Computed values

According to DFT-PBEsol, Ni2HgSn (P-6m2) has a formation energy per atom of -0.14 eV per atom.
According to PET-OMat-S (machine-learned potential), AuScTe2 (R3m) has a formation energy per atom of -0.65 eV per atom.
According to vdW-DF-cx, In3GaO6 (R3) has a formation energy per atom of -1.74 eV per atom.
At the DFT (r2SCAN) level, LiPtGa2 (Fm-3m) shows a formation energy per atom of -0.66 eV per atom.
According to DFT (LDA), TaNbCo4 (R-3m) (remark: doubtful: it includes the strain energy of another functional's geometry) has a formation energy per atom of -0.27 eV per atom.
According to DFT (r2SCAN), Ta5NbC2N4 (Cm) (remark: doubtful: it includes the strain energy of another functional's geometry) has a formation energy per atom of -1.04 eV per atom.
At the DFT-PBEsol level, Fe2CoNiB2 (Pma2) shows a formation energy per atom of -0.32 eV per atom.
According to DFT (r2SCAN), MgZn3O4 (P3m1) has a formation energy per atom of -1.98 eV per atom.
According to DFT-PBEsol, ScInN2 (C2/m) has a formation energy per atom of -0.90 eV per atom.
At the DFT (r2SCAN) level, Li2SrTa2Se7 (I4/mmm) shows a formation energy per atom of -1.06 eV per atom.
According to DFT (r2SCAN), La2NiIn5Ga5 (I-4m2) has a formation energy per atom of -0.37 eV per atom.
According to DFT (LDA), In2Ga3AlN6 (P3m1) (remark: doubtful: it includes the strain energy of another functional's geometry) has a formation energy per atom of -0.82 eV per atom.